{"formula": "tetragonal Cd₅OS₄", "sg": "I-4m2", "xc": "r2SCAN+rVV10", "compression modulus [GPa]": 69}
{"formula": "tetragonal ordered AlSb₀.₅As₀.₅", "sg": "I-42d", "xc": "r2SCAN", "ΔEf [eV/atom]": -0.4}
{"formula": "CuGa3As2Se2", "sg": "P-4m2", "xc": "DD-r2SCANH with spin-orbit coupling", "minimum direct energy gap less the fundamental gap with the dielectric-dependent hybrid DD-r²SCANH [eV]": 0.00}
{"formula": "Ni2Ga", "sg": "P63/mmc", "case": "(21-31) surface, no spin", "xc": "r2SCAN", "surface energy [J/m^2]": 2.0}
{"formula": "orthorhombic AgInTeSe", "sg": "I2₁2₁2₁", "xc": "G0W0 with spin-orbit coupling", "calculated band gap Eg [eV]": 0.8}
{"formula": "TlTaWO6", "sg": "Ima2", "xc": "HSE06", "calculated band gap Eg [eV]": 4.7}
{"formula": "monoclinic Ba₇Sr₅Mo₄N₁₆", "sg": "P2₁", "case": "Ru dopant on a Mo site", "xc": "r2SCAN, against HSE06's band edges", "EC − ED [eV]": 1.30, "acceptor energy level EA measured from the top of the valence band [eV]": 2.72, "depth of the defect's deepest level from the nearer band edge [eV]": 1.30}
{"formula": "Sb2S6O21", "sg": "P-1", "xc": "HSE06+D3", "calculated minimum direct energy gap [eV]": 6.14, "calculated band gap including spin-orbit coupling [eV]": 5.90, "D_calc [g/cm^3]": 3.31, "signed distance to the hull of all other phases (positive above) [meV atom⁻¹]": -15}